With SevenNet-l3i5 (machine-learned potential), we obtain for Ba3ZrSn2O9 in P-3m1 a lowest optical phonon at the zone centre (negative if imaginary) of 91.56 cm⁻¹.

With PET-OMat-S (machine-learned potential), we obtain for ordered Hf₀.₅Ti₀.₅N in P4/mmm, #123 (+1.6% uniaxial strain along [110], other dimensions held) an energy relative to the unstrained cell of 4.203 meV/atom and a uniaxial stress, positive in tension of 7.603 GPa.